DFT results

ωB97M-V//ωB97X-D3(BJ) gives gaseous Si(NMe2)2(OiPr) (name: bis(dimethylamido)(isopropoxo)silicon) a cation relaxation energy (E_relaxed − E_neutral geometry) of -1.64 eV and a ΔE_relax (anion, neutral geometry → anion geometry) of -0.80 eV. r²SCAN+rVV10 gives Pca21-phase ZrO2 doped with 12.5% Y and 6.25% Ce (cation-site basis) and containing 3.12% compensating O vacancies (O-site basis) (zero stress, one Zr26Y4Ce2O62 special quasirandom structure (SQS)) (remark: not checked against measurements; the polar phase is strongly distorted) a B_H of 195 GPa and a VRH shear modulus of 86 GPa. ωB97M-V/SMD//B3LYP-D4 predicts that the 1st intermediate of V-O cleavage by aq. HF2⁻ (VO(OH)2-OVO(OH)2, cluster model for V2O5) (3 further explicit waters, etchant at 1 mol/L, a path on which the metal first binds the new group; at this point: with the bond whole and a new group other than water on the metal) has a Wiberg bond index of the V–O bond to the leaving group of 0.86, an IAO net charge q(V) of the central atom of 1.48 e, a q_IAO(leaving O) of -0.81 e and a Wiberg bond order of the new V–F bond of 0.64. r²SCAN+rVV10 gives the reaction [C2H3O2]* + WF6 → F* + [C2H3O2]WF5 at a full inhibitor layer of acetic acid (bound by AcOH + OH* → C2H3O2* + H2O; 3.4 per nm²) on amorphous SiO2 with 4.1 OH per 100 Å² of surface (1.45 nm² supercell) (remark: an unconfirmed saddle; one patch of a glass that a learned potential made; the slab has a lower form) an atoms-in-molecules (AIM) charge of the reacting Si atom at the transition state of 3.35 e, an atoms-in-molecules (AIM) charge of the reacting O atom at the transition state of -1.31 e, an atoms-in-molecules (AIM) charge of the reacting W atom at the transition state of 3.42 e and an atoms-in-molecules (AIM) charge of the reacting F atom at the transition state of -0.77 e. LAK gives C1 Ru3 Zr1 (space group #221) (relaxed using the r2SCAN functional) a Sharvin conductance per unit area through the (001) plane of 0.459 ×10¹⁵ S/m², a Sharvin conductance per unit area through the (110) plane of 0.423 ×10¹⁵ S/m² and a Sharvin conductance per unit area through the (111) plane of 0.433 ×10¹⁵ S/m². r²SCAN on r²SCAN+rVV10 geometries predicts that an isolated Al2O3(100) slab of 6 cation layers built from the θ phase (C2/m) (11.8 × 2.9 × 5.6 Å cell setting, 2×1 lateral supercell, uptake of 2 NH3 per 33 Å² of each surface) (remark: not checked against measurements; some molecules are loosely bound and turn easily; sensitive to the arrangement of H) has an absolute vacuum-level difference between the two surfaces of 0.00 eV. RPBE//rev-vdW-DF2 gives the reaction RuO(EtCp)* → RuO* + (EtCp)* on Ru(0001) (remark: this method puts whole depositions too far uphill) a ΔE of reaction with adsorbates at infinite separation of 0.27 eV. r²SCAN+rVV10 predicts that the reaction O-H* + SiH2Cl2 → O-SiH2Cl* + HCl (first ligand exchange) on hydroxylated wurtzite ZnO(0001) (5.6 bridging OH nm⁻²) (1.08 nm² surface cell) (remark: not checked against measurements; a more strongly bound state lies off this path; the polar slab has an unscreened field) has an adsorption energy prior to reaction, negative for binding of -1.57 eV. r²SCAN-D4//ωB97X-D3(BJ) gives gaseous WH2Cl4 (name: tetrachlorodihydridotungsten) (remark: not checked against measurements) a vertical ionization energy of 9.84 eV, an adiabatic ionisation energy to the rearranged cation of 7.62 eV, a VEA of 2.81 eV, an electron affinity E(optimized neutral) − E(optimized anion) of 3.17 eV and a first VDE of the corresponding monoanion of 3.43 eV. r2SCAN gives an In atom (bonded to 5 O; 3.08 Å from the defect) at an O vacancy (charge +2; the missing O was bonded to 3 In and 1 Ga; nearest metals In at 2.2 Å, In at 2.3 Å, In at 2.4 Å, Ga at 2.4 Å and In at 3.1 Å) in amorphous phase of In-Ga-Zn-O with 4:1:1 cation stoichiometry (remark: not checked against measurements; a learned potential made the glass; without the cell's charged background, about 0.2 eV higher per unit of positive charge; with the core hole its sign may differ) an initial-state In 1s core-level binding energy shift relative to the In average in the defect-free film of 0.11 eV and an In 1s binding energy shift in the initial-state approximation, relative to the same atom without the defect of 0.33 eV. r2SCAN predicts that the point defect Pt_Mg in magnesium oxide (neutral defect with 2 unpaired electrons) has a Pt-O bond length (6 nearest O atoms) of 2.23 angstrom and a longitudinal force constant Φ_L(Pt–O) for the 6 O atoms nearest to Pt of 6.0 eV/Å². r²SCAN on r²SCAN+rVV10 geometries predicts that a Ga atom (in C2H5Ga; bonded to C, and to O and 2 Ir of the surface) of reacted GaEt3 (split into C2H5Ga (on Ir and O), C2H5 (on O) and C2H5 (on Ir)) on Ir(111)-(2×2)-O (θ = 1/4, fcc sites) (adsorbed at a surface density of 0.98 × 10¹⁴ per cm²) (remark: other products may be lower) has an initial-state Bader charge of Ga (no core hole) of 1.14 e, a Bader charge of Ga with the core hole (hole charge included) of 1.19 e and a gain in QTAIM electron population of the adsorbate due to the core hole (exaggerates the charge transfer) of 0.90. r²SCAN with semicore states predicts that the 6 Zn atoms in amorphous phase of In-Ga-Zn-O with 10:1:1 cation stoichiometry (defect-free, melt-quenched sample 2) (remark: such values missed their lab check; a learned potential made the glass) has a mean absolute ⁶⁷Zn quadrupolar coupling constant C_Q over all sites of 24.2 MHz and a magnitude of the ⁶⁷Zn quadrupole coupling constant C_Q averaged over the 4 atoms with 4 O nearest neighbors of 24.4 MHz. ωB97M-V/SMD//B3LYP-D4 with 12 explicit outer waters and a learned potential's vibrations gives the aqueous conversion of [SnCl(H2O)3]⁺ (seesaw, singlet) to [SnCl(H2O)4]⁺ (square pyramidal, singlet) (water in the balanced reaction taken as liquid) (remark: not checked against measurements; unsure by about 10 kJ/mol) a change in standard Gibbs free energy at 25 °C of 20.0 kJ/mol. TASK on r²SCAN geometries predicts that crystalline InAs (F-43m) containing 6.25 Se_As impurities per hundred As sites (1.1×10²¹ cm⁻³) (ordered neutral dopants, r2SCAN+rVV10 lattice parameters of the pristine host, spin-orbit coupling neglected) (remark: the same calculation in HSE06 missed its lab check) has an increase in the optical gap ΔE_g,opt (undoped host, rigid bands, equal electron density) of 1.528 eV, a rigid-band electron optical effective mass of the undoped host at equal carrier density of 0.272 m_e and an unscreened plasma energy of the undoped host in the rigid-band approximation at the same electron concentration of 2.37 eV. ωB97M-V//ωB97X-D3(BJ) gives the gas-phase dissociative electron attachment e⁻ + StBu → tBu⁻ + S (parent molecule: tert-butanethiyl radical) (remark: not checked against measurements) a thermochemical onset at 0 K of 3.12 eV. r²SCAN+rVV10 gives polar orthorhombic (Pca21) ZrO2 with Gd on 6.25% of the cation sites and compensating vacancies on 1.56% of the O sites ((001) thin film under +2% biaxial strain, one quasirandom Zr30Gd2O63 supercell) (remark: not checked against measurements) an average low-frequency dielectric constant at constant strain of 28.4, a κ along the surface normal of the film (static, fixed strain) of 31.9, a one third of the trace of the optical dielectric tensor of 4.97, a static dielectric constant along the long a axis at fixed strain of 22.4, a static dielectric tensor component ε_22 at constant strain of 31.0 and an ε_33^S (static, polar axis c) of 31.9. PBEsol on HSE06 geometries predicts that Tc on Si's site in diamond cubic Si (space group Fd-3m) (charge +1, spin 1, about Td symmetry, nucleus: Tc with 4 Si at 2.41 to 2.42 Å, part of the defect and with the most spin) (remark: not fully relaxed; another electronic state than HSE06's; not a gapped ground state in this method) has a spin density integrated over the atom's Voronoi cell of 0.499 electrons. TASK gives a V_O complex with 2 N replacing 2 neighboring O, near the a-HfO2/a-In2O3 interface (depth in a-In2O3 = 2.4 Å, relative to interface 1) (remark: one site in one model; the glass itself may hold the carrier; the same calculation in HSE06 missed its lab check) a (+3/+1) charge transition level above the a-In2O3 VBM of 0.72 eV. ωB97X-D3(BJ) gives gaseous WHCl5 (name: pentachlorohydridotungsten) a tungsten–hydrogen distance of 1.652 angstrom, a min. W-Cl distance (centre to ligand) of 2.247 angstrom, a longest centre–ligand distance r_max(W–Cl) of 2.291 angstrom, a minimum Cl-W-Cl angle of 83 °, a maximum Cl–W–Cl valence angle of 145 ° and a min ∠Cl-W-H of 71 °. RPBE on rescaled r²SCAN geometries gives an excess oxygen atom in a-Ta2N (one cell, most stable site, distances to neighboring Ta atoms 2.07, 2.13, 2.27 and 2.30 Å, without ZPE correction) (remark: not checked against measurements; the glass itself settled at a site, which makes this unsure; a most stable site has a host atom moved to another place, and a lower one may have been missed; a learned potential made the glass) an E_sol (most stable site, per atom, vs. triplet O2 gas) of -3.67 eV. HSE06 gives the point defect Zn_Ga in IGZO (space group #10) (Ga and Zn ordered in rows, charge 0, spin 1/2, about Cs symmetry, nucleus: In with 6 O at 2.15 to 2.25 Å, 3.15 Å from the atom with the most spin) (remark: the isotropic part lacks core polarization) an A_iso(¹¹⁵In) of -12.8 MHz and an axial hyperfine parameter b for indium-115 (with A∥ = a + 2b) of -0.41 MHz. B2GP-PLYP-D3(BJ)//ωB97X-D3(BJ) gives the gas-phase dissociative electron attachment e⁻ + ZnEt(NHtBu) → ZnEt + NHtBu⁻ (remark: not checked against measurements) a thermochemical onset at 0 K of 2.60 eV. RPBE predicts that a Si dangling bond (backed by two Si and one O) near the interface of HfSiO4 on Si(001) (0.6 Å into the Si from interface 2, the lower (001) face of Si against HfSiO4, total charge 0, reaction: Si-H → bare Si + H in a nearby bond) (remark: one path at one site in one model; the products have a lower arrangement; the same calculation in HSE06 missed its lab check) has a reverse barrier of 0.46 eV and an energy of the final state relative to the initial state of 2.08 eV. r²SCAN ΔSCF gives the point defect F_O in cubic yttrium oxide (charge -1, atom: F with 4 Y at 2.30 to 2.40 Å and 5 O at 2.56 to 2.63 Å, part of the defect) (remark: such values missed their lab check, which had only other elements) a F 1s core-level binding energy shift relative to substitutional F on the O site in charge state +1 of -1.91 eV, an initial-state contribution to the F 1s core-level shift relative to substitutional F on the O site in charge state +1 of -1.72 eV and a final-state contribution to the F 1s core-level shift relative to F on the O site in charge state +1 of -0.19 eV. r²SCAN on HSE06 geometries gives the Ti_Hf–Va_O complex in monoclinic hafnium oxide (space group #14) (charge +1, spin 1/2, on the O site with 3 Hf at a mean 2.08 Å, about C1 symmetry, nucleus: O with 2 Hf at 2.00 to 2.10 Å and 1 Ti at 2.11 Å, 2.11 Å from the atom with the most spin) an e²qQ/h for ¹⁷O of 1.84 MHz and a spin density integrated over the atom's Voronoi cell of 0.022 electrons. r²SCAN+rVV10 gives W(NtBu)2(NMe2)2 adsorbed on bare W(110) (coverage 0.67 per nm², reacted: split into WC10H24N3 (on W) and C2H6N (on W), 1 W-N bond opened) (remark: this method missed its lab check; other products may be lower) a reactive adsorption energy from the gas (negative if exothermic) of -5.56 eV. scalar-relativistic r²SCAN gives a neutral Cl atom interacting with a neutral Sb atom in vacuum (b = 0 trajectory on the lowest electronic state found, as a function of relative translational energy) (remark: not checked against measurements) a r_min at 1000 eV of 0.586 angstrom and a r_min at 3000 eV of 0.3947 angstrom. PBEsol on HSE06 geometries gives the Va_O–Va_O complex in monoclinic zirconia (space group #14) (charge +1, spin 1/2, on the O site with 4 Zr at a mean 2.21 Å and the O site with 3 Zr at a mean 2.09 Å, about C1 symmetry, nucleus: Zr with 7 O at 2.05 to 2.28 Å, 6.3 Å from the atom with the most spin) (remark: not checked against measurements; the sign means little, as η is near 1) a ⁹¹Zr quadrupole coupling constant C_Q of 26.6 MHz. HSE06 (relaxed in HSE06) predicts that F on O's site in amorphous In-Ga oxide (In:Ga = 2:1) (at an O site originally bonded to Ga at 1.84 Å, In at 2.11 Å, In at 2.20 Å) (remark: a learned potential made the glass; not checked against measurements; one site in one model) has a reaction energy for filling the oxygen vacancy with ½F2 (charge state 0 → +1, Fermi level at the CBM, negative if favorable) of -4.80 eV and a reaction energy for filling the oxygen vacancy with ½F2 (charge state +2 → +1, Fermi level at the CBM, negative if favorable) of -3.39 eV. ωB97M-V/SMD//B3LYP-D4 predicts that the aqueous InCl2(H2O)-AsH2 + HF reaction (In–As cleavage, InAs cluster model) (plus 3 explicit H2O, etchant conc. 1 M, route beginning with attachment of the incoming group to the metal) (remark: this method missed its lab check; the vibrations don't confirm a saddle; includes the metal's uptake of water; the metal may hold too few waters) has a free energy of the third transition state (In-As bond breaking) with respect to the isolated reactants at 25 °C of 36.4 kJ/mol. RPBE//rev-vdW-DF2 gives Ni4N (space group Pm-3m) (remark: not checked against measurements) a ΔG_f(200 °C) from Ni(s) and N2(g, 1 bar), harmonic approximation of 0.210 eV atom⁻¹, a ΔG_f(300 °C) from Ni(s) and N2(g, 1 bar), harmonic approximation of 0.220 eV atom⁻¹ and a ΔG_f(400 °C) from Ni(s) and N2(g, 1 bar), harmonic approximation of 0.229 eV atom⁻¹.